Calculated properties

| crystal | symmetry | case | functional | valence band maximum below the vacuum level [eV] |
|---|---|---|---|---|
| orthorhombic K2S3 | Cmc21, no. 36 | (010) face, top layer K, then K and 2 S, from the bulk band edges | r2SCAN+rVV10 | 3.23 |
| orthorhombic CaV2O4 | C2221, no. 20 | (130) face, top layer CaO, then 2 O, from the bulk band edges | DFT-HSE06 | 4.09 |